DFT results

## α-cristobalite SiO2(101) with 4.9 single silanols per nm², etch step (*O)3Si(NH2) + HF(g) + H2O(g) → (*O)2SiF(NH2) + *OH + H2O(g) (HF breaking the Si-O back bond, with H2O as the proton's relay), 1.63 nm² cell
RPBE//r²SCAN+rVV10 results
remark: r2SCAN+rVV10 missed its lab check on barriers
activation energy from the adsorbed state: 1.39 eV
energy of the transition state with respect to the infinitely separated reactants: 0.68 eV
reverse activation barrier with respect to the adsorbed final state: 0.04 eV

## otherwise H-covered Si(001)-2×1 with rebonded SB steps, reaction SiH2Cl2(g) → SiHCl2* + H* (dissociative adsorption) at the two atoms of the upper terrace's last dimer (bare Si and bare Si), 4.73 nm² cell
HSE06-D3(BJ)//r²SCAN+rVV10 with a ωB97M-V cluster correction results
remark: r2SCAN+rVV10 missed its lab check on barriers
activation energy from the adsorbed state: 0.24 eV
ETS − E(separated reactants): -0.17 eV
activation energy for the back reaction: 2.32 eV
max(Ej − Ei) over all states i and later states j of the reaction path: 0.24 eV

## Si0.5Ge0.5(100)-2×1 capped with one Cl per dimer atom, etch step (*Ge)(*GeCl)(*Si)SiCl + HCl(g) → (*Ge)(*Si)SiCl2 + *GeHCl (HCl breaking the Si-Ge dimer bond), surface area of 1.22 nm² per cell
HSE06-D3(BJ)//r²SCAN+rVV10 results
remark: r2SCAN+rVV10 missed its lab check on barriers; one random arrangement of the alloy
activation energy from the adsorbed state: 1.75 eV
ETS − E_separated reactants: 1.57 eV
energy barrier for the back reaction: 1.70 eV
largest cumulative energy rise between any state and a later one on the reaction pathway: 1.75 eV